Simulation summary

## RbCaSb (P4/nmm)
HSE results
calculated min. direct gap: 2.27 eV
density ρ: 3.32 g cm⁻³
E$_{compound}$ − E$_{competing}$ phases: -94 meV/atom

## Tl5Br13 (F23)
r2SCAN+rVV10 results
ΔE$_{f}$: -0.5 eV atom⁻¹